Calculated properties

zincblende GaP (#216), S-N pair (SP–NP), charge 0, spin 1/2, about Cs symmetry, nucleus: Ga with 1 N at 2.05 Å, 2 P at 2.43 to 2.44 Å and 1 S at 2.59 Å, with the most spin by HSE (remark: this charge is never the stable one; the isotropic part lacks core polarization) → isotropic hf interaction constant a of ⁶⁹Ga 2219 MHz, axial hyperfine coupling constant b of ⁶⁹Ga (with A∥ = a + 2b) 17.5 MHz
clean GaAs(110), etch step *GaBr + HBr(g) → *GaBr-Br + H (on 1 As), where Br is shared with Ga (HBr splitting its H-Br bond; once the site has reacted with 1 HBr), cell area 1.35 nm² by RPBE//r2SCAN+rVV10 (remark: not checked against measurements; a barrierless path may exist; a higher saddle may lie on the way; the molecule first splits at other atoms; the saddle covers only a later part of the step; the saddle covers only part of the step) → backward activation energy Ea,b 0.16 eV
amorphous In-Zn-O with In:Zn = 2:1, nearest metal to an H on metal at an O vacancy holding two H (charge +2) by HSE06 on r2SCAN geometries (remark: such values missed their lab check, which had only other elements; a learned potential made the glass; some sites include a lasting rearrangement of the glass) → average magnitude of C_Q = e²qQ/h for ¹¹⁵In over 6 sites where the species is In 245 MHz, minimum magnitude of the ¹¹⁵In quadrupolar coupling constant C_Q over 6 In sites 190 MHz, unsigned quadrupolar coupling C_Q of the ¹¹⁵In nucleus, greatest value among 6 sites where the species is In 373 MHz, standard deviation (1σ) of the magnitude of the ¹¹⁵In quadrupolar coupling constant C_Q over 6 In sites 66 MHz
tetragonal (P42/nmc) Hf0.5Zr0.5O2 with Ce on 12.5% of the cation sites, clamped to the polar phase's (001) plane at -2% biaxial strain, in its own lowest orientation, one quasi-random Hf14Zr14Ce4O64 cell by LDA (remark: the same calculation in r2SCAN+rVV10 missed its lab check) → energy relative to the polar orthorhombic Pca2_1 film -6.6 meV per formula unit